Computed values

According to PET-OMat-S (machine-learned potential), a Cu dopant on a Fe site (Cu_Fe) in Fe2Lu [#227] (1 of 16 replaced) has a ΔE_sub of 0.14 eV.

At the PBE level, a Ca dopant on a Li site (Ca_Li) in CLi [#71] (biaxial ε∥ = -1% on (001), doping level 1/32) shows a ΔE_sub of 1.04 eV.

At the PET-MAD-S 1.6 (machine-learned potential) level, Sc substituting for W in WMoTe4 [P-6m2] (under -1.6% of biaxial strain in the (0001) plane, 1 in 4) (remark: doubtful: it includes the strain energy of another functional's geometry) shows a ΔE_sub of -1.73 eV.

According to SevenNet-l3i5 (machine-learned potential), a Co dopant on a Ni site (Co_Ni) (14-fold site) in B6Mg3Ni20 [#225] (1 of 20 replaced) has a ΔE_sub of 0.25 eV.